DFT results

The point defect Zn_In in InAu2Sb (indium gold antimonide) (Pm) (substitution level 1/8) was studied in r²SCAN, where its substitution energy equals 0.40 eV.
A neutral C interstitial in Sc3HfAl8 (P3m1) (36-atom cell) was studied in HSE12s, where its density of states within about 0.4 eV of the Fermi energy equals 0.378 states/eV per atom.
Se substituting for N in YWN3 (R3c) (1 in 24) was studied in HSE06, where its theoretical max. energy gap near E_F equals 1.535 eV, its theoretical gap between the highest occupied and lowest unoccupied levels equals 0.800 eV, its total spin moment m_s of the cell equals 1 μB and its largest on-site spin moment equals 0.198 μB.
Within r²SCAN+D3(BJ), the point defect In_Sn (site 2 of 3) in VSn3S6Se2 (P2/m) (substitution level 1/6) is found to have a lattice constant a of 6.395 Å, a lattice parameter b of 3.580 Å, a unit-cell edge length c of 11.91 Å, an average distance from the impurity site to the 6 nearest atoms of 2.670 Å and a change in cell volume per atom of -0.341 %.
The (100) surface of PbSn4Se5 (lead tin selenide) (C2/m) (film 18.3 angstroms in thickness) was studied in SG4 (remark: doubtful: it includes the strain energy of another functional's geometry), where its E_surf equals 0.40 J m⁻².
Within r²SCAN, a (110) film of Ta2W (about 9 Å thick ({611} on the underlying cubic axes), with Nb for the outermost W) is found to have a density of states within about 0.2 eV of the Fermi energy of 0.930 states/eV per atom.
Within HSE06, the point defect In_Ga (next to 1 N) in Ga3N2P (P3m1) (substitution level 1/12) is found to have a substitution energy of 1.88 eV.
the Cu-Al compound CuAl5 (P-3m1) was studied in rev-vdW-DF2, where its density of states within about 0.4 eV of the Fermi energy equals 0.393 states/eV per atom.
Li4Rh2AlGa (P-4m2) was studied in HSE06, where its density of states within about 0.4 eV of the Fermi energy equals 0.242 states/eV per atom.
Within r²SCAN+D3(BJ)-ATM, SrTeO4 (Pbcn) is found to have a formation energy per atom of -2.00 eV per atom.
Cs substituting for Fr in Fr2MoAgBr6 (Fm-3m) (1 in 8) was studied in PBEsol, where its total spin moment m_s of the cell equals 12 μB and its largest on-site spin moment equals 2.400 μB.
Within BEEF-vdW, the point defect Ni_Si^× in ScNi2Si (scandium nickel silicide) (P63/mmc) (32 atoms/cell) is found to have a density of states within about 0.4 eV of the Fermi energy of 0.603 states/eV per atom.
Within HLE16, the point defect Mn_Si in orthorhombic MgSiN2 (Pna21) (substitution level 1/8) is found to have a total spin moment m_s of the cell of 3 μB and a largest on-site spin moment of 3.350 μB.
Within r²SCAN+D4, the ordered Cd0.2Zn0.8O (100) surface (I-4) (film 3.7 angstroms in thickness) is found to have an E_surf of 1.99 J m⁻².
Within WC, Cu7Ge (copper germanide) (Immm) is found to have a density of states within about 0.4 eV of the Fermi energy of 0.266 states/eV per atom.
Within PBEsol, the point defect Si_Cu^× (next to 2 Cu and 1 Si) in Ca3Cu4Si2 (calcium copper silicide) (C2/m) (27 atoms/cell) is found to have a density of states within about 0.4 eV of the Fermi energy of 0.435 states/eV per atom.